First-principles data

Task: estimate the harmonic transition-state theory on RPBE//rev-vdW-DF2 result for the reaction AlH* → Al* + H* on Al-terminated D023-ZrAl3(110).
Answer: log10 of the forward rate constant in s⁻¹ (200 °C) 9.0, log10 of the forward rate constant in s⁻¹ (300 °C) 9.7, log10 of the forward rate constant in s⁻¹ (400 °C) 10.2 and log10 of the backward rate constant in s⁻¹ (300 °C, per site at unit coverages) 8.1

Task: estimate the DFT (r2SCAN) result for substitutional Ni on Al sites at the RhAl(110)/O-terminated α-quartz SiO₂(0001) coincidence interface (most stable site, one solute atom per 1.25 nm², matched at 10:6 surface cells, rotated by 0°, SiO2 strained by 0.9% and -1.1%) (remark: an idealized interface, with no sites tried inside the SiO2; the partner has distorted).
Answer: shortest Ni-Rh distance from the solute 2.47 Å, shortest Ni-Al distance from the solute 2.87 Å, Bader charge of the Ni solute 0.20 e, Hirshfeld magnetic moment of the Ni solute 0.92 μB and Voronoi volume of the Ni solute 13.0 Å³

Task: estimate the RPBE//rev-vdW-DF2 result for the reaction SiH3N(CH3)2* → SiH2N(CH3)2* + H* on Ni-terminated δ-Ni2Si(100) (axes b < a < c) precovered with 2.9 PF3 per nm² (1.05 nm² cell) (remark: the layer rearranges into a higher form than its reference, and a lower one may exist; an adsorbed state may be short-lived; it may split as it lands).
Answer: activation barrier from the adsorbed reactant 0.10 eV

Q: What does G0W0@ωB97X-D3(BJ)//ωB97X-D3(BJ) give for gaseous Ir(CO)(PH3) (name: carbonyl(phosphine)iridium) (remark: not checked against measurements)?
A: The binding energy of occupied level 1 (counted from the highest, with levels of like energy grouped) is 7.4 eV, the binding energy of occupied level 2 (counted from the highest, with levels of like energy grouped) is 7.8 eV, the binding energy of occupied level 3 (counted from the highest, with levels of like energy grouped) is 8.2 eV, the binding energy of occupied level 4 (counted from the highest, with levels of like energy grouped) is 8.2 eV, the binding energy of occupied level 5 (counted from the highest, with levels of like energy grouped) is 8.6 eV and the binding energy of occupied level 6 (counted from the highest, with levels of like energy grouped) is 8.9 eV.